Task: estimate the r2SCAN result for orthorhombic Ca2SeSO6 (Pmn21, No. 31) (remark: doubtful: it includes the strain energy of another functional's geometry).
Answer: CaSeO3–CaSO3 mixing energy (Pnma endmembers as reference) 6.273 meV atom⁻¹